Q: What does r2SCAN ΔSCF on r2SCAN+rVV10 geometries give for a surface Ir atom (bonded to 9 Ir, and to Cl and Mo of the adsorbate; 0.1 Å above the adsorbate-free surface's top heavy atom; one of 2 alike) beside intact adsorbed MoCl5 on pristine iridium (111) substrate (areal coverage of 0.98 per square nanometer) (remark: its lab check passed, but had no case like this; may be in another magnetic state)?
A: The core-level Ir 4f7/2 binding energy (from the Fermi level, calibrated to one measured line) is 60.38 eV, the core-level Ir 4f7/2 binding-energy shift (relative to the substrate's own line) is -0.43 eV, the initial-state part of the Ir 4f7/2 shift (relative to the substrate's own line) is -0.22 eV and the final-state (screening) part of the Ir 4f7/2 shift (relative to the substrate's own line) is -0.21 eV.